DFT results

We ran HISS on Sn on In's site next to a vacancy of In in bixbyite In2O3 (space group Ia-3) (on the In site with 6 O neighbours at a mean 2.18 Å and the In site with 6 O neighbours at a mean 2.19 Å, net spin 1 μB at charge -1 and 0 μB at charge -2, in a metastable form at charge -2) (remark: one charge is never the lowest (negative U); the host also self-traps holes; such values missed their lab check) and found that its FWHM at 0 K of the luminescence from hole capture by a centre of charge -2 is 0.50 eV. We ran transition-state theory on HSE06-D3(BJ)//r2SCAN+rVV10 on the reaction O-TaCl4* + AlEt3 → O-TaEtCl3* + AlEt2Cl (ligand swap with a co-reactant; following O-H* + TaCl5 → O-TaCl4* + HCl; the grafted Ta is bonded to one O and one OH of the surface) on α-cristobalite SiO2(101) with single silanols (one OH per surface Si) at 4.9 per nm² (surface supercell of 1.63 nm²) (remark: not checked against measurements; a lower path may exist; the products lie above the transition state) and found that its log10(k/s⁻¹) from the adsorbed state at 100 °C is 7.6, its log10(k/s⁻¹) from the adsorbed state at 200 °C is 8.6, its log10(k/s⁻¹) from the adsorbed state at 300 °C is 9.3 and its log10(k/s⁻¹) from the adsorbed state at 400 °C is 9.7. We ran ωB97X-D3(BJ) on the metathesis reaction GeH4 + AlI3 → GeH3I + AlHI2 in the gas phase and found that its Ge–I internuclear separation for the new bond in the first-listed product is 2.49 Å, its Mayer bond order of the new Ge-I bond in the first product is 1.04, its q_Ge (Hirshfeld, product 1) is 0.27 e, its length of the newly formed Al–H bond in the second product is 1.57 Å, its Al-H Mayer BO (bond formed, product 2) is 0.96 and its Hirshfeld atomic charge of Al in the second reaction product is 0.41 e. When gaseous Ti(CH3O)3Br is calculated with ωB97X-D3(BJ), the dipole moment is 4.31 D. When the reactant complex of the gas-phase ligand exchange Cu(P(CH3)3)(acac) + AlCl3 → Cu(P(CH3)3)Cl + Al(acac)Cl2 (singlet; acac: acetylacetonate) is calculated with PW6B95-D3(BJ)//ωB97X-D3(BJ) (remark: not checked against measurements), the enthalpy minus the summed enthalpies of the isolated reactants, all at 298 K is -216.0 kJ/mol. When the Be-Sc pair (Be_Al–Sc_Al) in wurtzite AlN (space group P63mc) (charge 0, C1 symmetry, atom: the defect's Be, with 3 N as neighbours) is calculated with PBEsol at r2SCAN's lattice, the ω_E (stiffest axis, all other atoms clamped) is 669 cm^-1. When a surface Si atom (bonded to F and 2 Si, and to C of the adsorbate; 1.3 Å below the adsorbate-free surface's top heavy atom) beside reacted hexafluoroacetylacetone (enol) (inserted into a surface Si-Si bond) on Si(100)-(2×1) with the dangling bond of every dimer atom saturated by one F (θ = 0.85 nm⁻²) is calculated with r2SCAN+rVV10 (remark: other products may be lower), the silicon–fluorine bond length is 1.61 Å, the Si-Si bond distance is 2.36 Å and the distance from surface Si to the bonded C atom of the adsorbate is 1.96 Å. We ran rev-vdW-DF2 on a bilayer of α-In2Se3-type Ga2Te3 (fourfold side down) in AbBcA CbBaC stacking (stacking sequence read from the bottom up, capital letters denote anions) (remark: not checked against measurements; rough, as the gap is nearly or fully closed; a layer's own planes slip at some shifts, so it may keep its form only by symmetry) and found that its VBM energy with the top-side vacuum level set to zero is -5.270 eV and its CBM energy referenced to the top-surface vacuum level is -5.316 eV. When Au_i in amorphous SiO2 (q = +3, E_F = E_g/2 above the VBM, average of the lowest-energy sites of all cells) is calculated with r2SCAN+rVV10 on r2SCAN geometries (remark: not checked against measurements; a learned potential made the glass; charge or spin leaves the guest in some cells; an electronic state is unsure), the solution energy with bulk gold as the reference state is 11.09 eV and the incorporation energy relative to an isolated Au atom is 7.27 eV. We ran HSE06 on the La-Cu pair (La_Al–Cu_i) in α-Al2O3 (space group R-3c) (charge 0, spin 1/2, about C1 symmetry, nucleus: Cu with 3 O at 1.95 to 2.00 Å and 1 Al at 2.17 Å, part of the defect and with the most spin) (remark: transition-metal guests' couplings missed their lab check; this charge is never the stable one) and found that its copper-63 isotropic hyperfine parameter is 2934 MHz and its dipolar ⁶³Cu hyperfine coupling A_dip (A∥ = A_iso + 2A_dip) is 58.7 MHz. We ran optB88-vdW//rev-vdW-DF2 on the splitting of surface-bound CH3CH2I into surface-bound CH2CH2I and one hydrogen adatom on ruthenium (0001) precovered with methylcyclopentadienyl at an areal density of 1.9 nm⁻² (A = 1.59 nm²) (remark: the same calculation in rev-vdW-DF2 missed its lab check on clean surfaces' barriers; the saddle is mainly another motion than the bond's breaking; the clean surface's cell may differ in width; the clean surface's value is doubtful; further bonds break past the saddle; the top lies below the separated reactants or products) and found that its TS energy shift, covered minus clean surface, gas-referenced is 0.12 eV. When the C-Mg pair (C_O–Mg_Hf) in ordered Hf0.5Zr0.5O2 (space group Pc) (polar orthorhombic phase, Hf and Zr in alternate (001) planes, charge -1, spin 1/2, on the O site with 2 Hf and 1 Zr at a mean 2.11 Å, about C1 symmetry, nucleus: Mg with 6 O at 1.96 to 2.44 Å and 1 C at 2.33 Å, part of the defect, 2.33 Å from the atom with the most spin) is calculated with PBEsol on HSE06 geometries, the ²⁵Mg NQCC is -7.97 MHz and the Voronoi spin population of the atom is 0.013 electrons. When the gas-phase protolysis Ti(N(CH3)2)4 + CH3CH(CH3)OH → Ti(CH3CH(CH3)O)(N(CH3)2)3 + HN(CH3)2 is calculated with PBE0-D3(BJ)//ωB97X-D3(BJ) (remark: the same calculation in ωB97M-V missed its lab check on activation energies), the enthalpy of the singlet transition state relative to the separated reactants at 298 K is -14.4 kJ/mol. We ran r2SCAN+rVV10 on the reaction Si-O + H2 → Si-H + H-O of one molecule with one Si-O bond in vitreous Hf2Si2O5N2 (attack on Si with 3 O and 1 N neighbours at one 1.64 Å bond chosen for a low-lying transition state, the departing O having 1 Si and 2 Hf neighbours at 90° and 138° to the bond) (remark: barely checked against measurements; a learned potential made the glass; other bonds change too; probably about 0.2 eV too low, to judge by coupled cluster on molecules; the search is unsure in glasses with a metal; the attacked bond doesn't fully break) and found that its TS energy (relative to the isolated molecule and bare glass) is 1.42 eV and its activation energy relative to the molecule's lowest-energy state next to the bond is 1.43 eV. We ran PBEsol ΔSCF on r2SCAN geometries on a Be substitutional on C (Be_C) in 4H-CSi (space group P63mc) (4H polytype, charge -2, on the C site with 4 Si at 1.89 Å, atom: Si with 3 C at 1.91 to 1.92 Å and 1 Be at 1.95 Å, 1.9 Å from the defect) (remark: such values missed their lab check; metastable, as the same atoms form a lower defect; the frozen core may make Si's shifts 10 to 20% too large) and found that its Si 2p binding energy shift with respect to the corresponding site in the pristine bulk is -2.09 eV and its Si 2p core-level binding energy shift relative to the average over Si sites in the perfect crystal is -2.07 eV. When an O vacancy in the near-interface region of amorphous SiO2 on a single MoS2 layer (2.5 Å into the amorphous SiO2 from interface 1, total charge 0, reaction: Si-Si + HCl → Si-Cl + H-Si) is calculated with HSE06+D3(BJ) (remark: one path at one site in one model; not checked against measurements), the forward reaction barrier is 0.96 eV, the reverse energy barrier is 2.98 eV and the reaction energy ΔE_r (E_FS − E_IS) is -2.02 eV. When Br on O's site in monoclinic HfO2 (space group P21/c) (charge 0, spin 1/2, on the O site with 3 Hf at a mean 2.08 Å, about C1 symmetry, nucleus: O with 4 Hf at 2.12 to 2.21 Å, 2.12 Å from the atom with the most spin) is calculated with PBEsol on HSE06 geometries, the isotropic hyperfine interaction with the oxygen-17 nucleus is 0.95 MHz, the ¹⁷O anisotropic HFCC A_aniso (A∥ = A_iso + 2A_aniso) is -2.65 MHz, the e²qQ/h for ¹⁷O is -1.00 MHz and the Voronoi spin population of the atom is 0.038 electrons. When the etch step (*N)SiF3 + HF(g) → *NH + SiF4(g) (HF breaking the last Si-N back bond, with a neighbouring group of the surface as the proton's relay; once the site has reacted with 2 HF) on amorphous Si3N4 with 4.3 NH2 and 4.3 NH per nm² (at the Si that starts bonded to F at 1.58, F at 1.58, F at 1.58 and N at 1.67 Å, whose 1.67 Å bond breaks, 1.16 nm² cell) is calculated with rev-vdW-DF2//r2SCAN+rVV10 (remark: not checked against measurements; its edge-sharing tetrahedra may be unusually reactive; one patch of a glass that a learned potential made; one site of one small amorphous model; the surface is metastable, as it has a lower form), the reaction energy from separated reactants to separated products is 0.07 eV. When the bound He–vacancy pair, with the vacancy on the N site, in trigonal NTa2 (space group P-31m) (most stable of the nonequivalent N vacancy sites, He neighboring 3 Ta) is calculated with r2SCAN+rVV10 on rescaled r2SCAN geometries (remark: not checked against measurements), the binding energy E_b between the vacancy and the He interstitial (zero-point vibrations omitted, positive if binding is favourable) is 1.16 eV and the energy released when the vacancy captures an interstitial He atom (positive if exothermic, with r²SCAN zero-point correction) is 1.15 eV. We ran r2SCAN+rVV10 on one Cs atom on unsupported monolayer 1H-MoS2 with a 21.8° tilt boundary of pentagon-heptagon pairs, S-S bonded (at the relaxed adatom position) (remark: the spin state depends on the k-mesh) and found that its Cs magnetic moment (Hirshfeld) is 0.00 μ_B and its net magnetic moment (spin) is 3 μ_B. We ran r2SCAN+rVV10 on La on Mo's site in free-standing monolayer 2H-MoTe2 (remark: a lower bound, as the guest's own compounds aren't counted; not checked against measurements) and found that its formation energy when neutral (Mo-rich, with La from double-hcp La) is -0.21 eV and its formation energy when neutral (Te-rich, with La from double-hcp La) is -0.87 eV. When the gas-phase ligand exchange Pt(CH3)2(cod) + TiCl4 → Pt(CH3)(cod)Cl + Ti(CH3)Cl3 (cod: 1,5-cyclooctadiene) is calculated with ωB97X-D3(BJ), the length of the first reactant's platinum–carbon bond undergoing reaction is 2.06 Å, the Mayer bond order of the reacting Pt-C bond in the first reactant is 0.93, the Hirshfeld atomic charge on platinum in reactant 1 is 0.36 e, the Ti–Cl bond length (reacting bond, second reactant) is 2.16 Å, the Ti-Cl Mayer BO (reacting bond, reactant 2) is 1.20 and the q_Hirshfeld(Ti) in reactant 2 is 0.42 e. When a C atom (in C2H6N; bonded to 3 H and N; one of 2 alike) of reacted W(NtBu)2(NMe2)2 (split into C10H24N3W (on Mo) and C2H6N (on Mo)) on clean Mo(110) (θ = 0.65 nm⁻²) is calculated with RPBE ΔSCF on r2SCAN+rVV10 geometries (remark: not checked against measurements; other products may be lower), the core-level C 1s binding-energy shift (relative to C bonded to 3 H and N in gaseous W(NtBu)2(NMe2)2, after adding the adsorbate-free surface's work function) is -0.89 eV. When CH3C(CH2)CH3 on the Si-terminated (110) surface of Mo3Si precovered with 14.8 N/nm² (A = 1.35 nm²) is calculated with rev-vdW-DF2 (remark: the surface itself rearranges; the layer rearranges into a lower form than its reference; the layer has a lower arrangement that the search missed; may include a further rebuilding of the surface), the d(C_ads–Si_surf), shortest is 2.21 Å and the longest intra-adsorbate C-C bond length is 1.49 Å.